Computed values

We ran r2SCAN+U on FeYF<sub>6</sub> (Fm-3m, No. 225) and found that its m*<sub>DOS</sub> (electrons) is 35 m_0, its effective DOS N<sub>c</sub> (T = 300 K) is 5.2e+21 cm^-3, its energy of the next same-spin conduction band above the lowest conduction band is 0.00 eV, its effective hole mass is 24 m_0, its hole density-of-states effective mass is 28 m_0 and its 300 K effective density of valence-band states N<sub>V</sub> is 3.7e+21 cm^-3.

We ran r2SCAN+rVV10 on C<sub>11</sub>H<sub>8</sub>N<sub>2</sub>S (P2<sub>1</sub>, No. 4) and found that its m*<sub>DOS</sub> (electrons) is 3.8 m_0, its effective DOS N<sub>c</sub> (T = 300 K) is 1.9e+20 cm^-3, its energy separation to the next conduction band is 0.05 eV, its effective hole mass is 6.3 m_0, its hole density-of-states effective mass is 4.8 m_0 and its 300 K effective density of valence-band states N<sub>V</sub> is 2.7e+20 cm^-3.

When InAlCr2O6 (R3) is calculated with r2SCAN+U, the m*<sub>DOS</sub> (electrons) is 3.8 m_0, the effective DOS N<sub>c</sub> (T = 300 K) is 1.8e+20 cm^-3, the energy of the next same-spin conduction band above the lowest conduction band is 0.24 eV, the ΔE from CBM to opposite-spin CBM is 0.72 eV, the effective hole mass is 8.8 m_0 and the hole density-of-states effective mass is 15 m_0.

When MoCaO<sub>4</sub> (I4<sub>1</sub>/amd, No. 141) is calculated with r2SCAN, the m*<sub>DOS</sub> (electrons) is 1.2 m_0, the effective DOS N<sub>c</sub> (T = 300 K) is 3.4e+19 cm^-3, the energy separation to the next conduction band is 0.58 eV, the effective hole mass is 6.0 m_0, the hole density-of-states effective mass is 9.8 m_0 and the 300 K effective density of valence-band states N<sub>V</sub> is 7.7e+20 cm^-3.